Calculated properties

Calculations on Cd2Zn2TeSe3 (C2) with AMSET without the carriers' screening of phonons (r2SCAN's bands fitted to HSE06's, with spin-orbit coupling) yield a mobility of holes at 600 K by AMSET of 17 cm²/(V s), a peak power factor with holes at 600 K by AMSET of 9.8 μW/(cm K²), a Seebeck coefficient with 10¹⁹ holes per cm³ at 600 K by AMSET of 391 μV/K, a peak figure of merit with holes at 600 K for an assumed lattice of 0.43, a mobility of holes at 600 K by AMSET along the second-best axis of 16 cm²/(V s) and a rate at which polar phonons scatter holes in the pure crystal at 600 K of 143.6 per ps.
With AMSET without the carriers' screening of phonons (r2SCAN's bands fitted to HSE06's, without spin-orbit coupling), we obtain for Bi2Ba4O (I4mm) (temperature: 600, bands: hse06, carriers: holes, doping: 19) a mobility of holes at 600 K by AMSET of 18 cm²/(V s), a mobility of holes at 600 K by AMSET along the second-best axis of 27 cm²/(V s), a share of polar phonons in the pure crystal's scattering of holes at 600 K of 97 %, a rate at which polar phonons scatter holes in the pure crystal at 600 K of 238.3 per ps, a mobility with 10¹⁹ holes per cm³ at 600 K by AMSET of 18 cm²/(V s) and a conductivity with 10¹⁹ holes per cm³ at 600 K by AMSET of 28 S/cm.
Calculations on InBa2O3I (P4/nmm) with AMSET without the carriers' screening of phonons (r2SCAN's bands fitted to HSE06's, with spin-orbit coupling) yield a mobility of holes at 600 K by AMSET of 2 cm²/(V s), a peak power factor with holes at 600 K by AMSET of 0.6 μW/(cm K²), a Seebeck coefficient with 10¹⁹ holes per cm³ at 600 K by AMSET of 347 μV/K, a peak figure of merit with holes at 600 K for an assumed lattice of 0.04, a mobility of holes at 600 K by AMSET along the second-best axis of 3 cm²/(V s) and a rate at which polar phonons scatter holes in the pure crystal at 600 K of 676.0 per ps.
With AMSET without the carriers' screening of phonons (r2SCAN's bands fitted to HSE06's, with spin-orbit coupling), we obtain for BaSbSe2F (P-1) a mobility of holes at 600 K by AMSET of 1 cm²/(V s), a peak power factor with holes at 600 K by AMSET of 2.5 μW/(cm K²), a Seebeck coefficient with 10¹⁹ holes per cm³ at 600 K by AMSET of 544 μV/K, a peak figure of merit with holes at 600 K for an assumed lattice of 0.14, a mobility of holes at 600 K by AMSET along the second-best axis of 1 cm²/(V s) and a rate at which polar phonons scatter holes in the pure crystal at 600 K of 498.1 per ps.
With AMSET without the carriers' screening of phonons (r2SCAN's bands fitted to HSE06's, with spin-orbit coupling), we obtain for ZB InP a mobility of holes at 600 K by AMSET of 51 cm²/(V s), a peak power factor with holes at 600 K by AMSET of 40.8 μW/(cm K²), a Seebeck coefficient with 10¹⁹ holes per cm³ at 600 K by AMSET of 421 μV/K, a peak figure of merit with holes at 600 K for an assumed lattice of 1.04, a mobility of holes at 600 K by AMSET along the second-best axis of 51 cm²/(V s) and a rate at which polar phonons scatter holes in the pure crystal at 600 K of 58.1 per ps.
Calculations on AgMg2GaS4 (I-42m) (temperature: 600, carriers: holes, doping: 19) with AMSET, without screening, in r2SCAN with spin-orbit coupling yield a mobility of holes at 600 K by AMSET of 1 cm²/(V s), a Seebeck coefficient with 10¹⁹ holes per cm³ at 600 K by AMSET of 597 μV/K and a peak power factor with holes at 600 K by AMSET of 4.1 μW/(cm K²).
Calculations on ordered MgTe0.25Se0.5S0.25 (Pmn21) (temperature: 600, bands: hse06, carriers: holes, doping: 19) with AMSET without the carriers' screening of phonons (r2SCAN's bands fitted to HSE06's, with spin-orbit coupling) yield a mobility of holes at 600 K by AMSET of 1 cm²/(V s), a mobility of holes at 600 K by AMSET along the second-best axis of 1 cm²/(V s), a share of polar phonons in the pure crystal's scattering of holes at 600 K of 88 %, a rate at which polar phonons scatter holes in the pure crystal at 600 K of 426.6 per ps, a mobility with 10¹⁹ holes per cm³ at 600 K by AMSET of 1 cm²/(V s) and a conductivity with 10¹⁹ holes per cm³ at 600 K by AMSET of 1 S/cm.
Calculations on half-Heusler SnRhTa with AMSET without the carriers' screening of phonons (r2SCAN's bands fitted to HSE06's, with spin-orbit coupling) yield a mobility of holes at 600 K by AMSET of 15 cm²/(V s), a peak power factor with holes at 600 K by AMSET of 69.6 μW/(cm K²), a Seebeck coefficient with 10¹⁹ holes per cm³ at 600 K by AMSET of 552 μV/K, a peak figure of merit with holes at 600 K for an assumed lattice of 1.41, a mobility of holes at 600 K by AMSET along the second-best axis of 15 cm²/(V s) and a rate at which polar phonons scatter holes in the pure crystal at 600 K of 72.4 per ps.